DFT results

| Crystal | Symmetry | Case | Functional | Remark | ²⁷Al isotropic hyperfine coupling constant [MHz] | ²⁷Al dipolar hyperfine coupling b (A∥ = a_iso + 2b) [MHz] |
|---|---|---|---|---|---|---|
| alpha-Al2O3 | R-3c | C on O's site next to Hf on Al's site, charge 0, spin 1/2, about C1 symmetry, nucleus: Al with 5 O at 1.83 to 2.09 Å and 1 C at 1.94 Å, 1.94 Å from the atom with the most spin | DD-PBE0 on HSE06 geometries | the isotropic part lacks core polarization | -26.0 | 2.72 |
| wurtzite AlN | P63mc | O on N's site next to Ti on Al's site, charge 0, spin 1, about Cs symmetry, nucleus: Al with 4 N at 1.84 to 1.90 Å, 3.16 Å from the atom with the most spin, mean of 2 alike | PBEsol on HSE06 geometries | the isotropic part lacks core polarization | 15.7 | 0.95 |